DFT results

With r²SCAN, we obtain for ordered Mg₀.₂₅Zn₀.₇₅Se (No. 121) a cell length a of 5.741 Å and a unit-cell edge length c of 11.46 Å.